## Zn diffusion along the (10-12)[1-210] symmetric tilt grain boundary in hcp Ru
RPBE results
remark: the same calculation in r2SCAN missed its lab check
energy change on segregation from the lowest-energy site in bulk Ru (negative if energetically favourable): -0.48 eV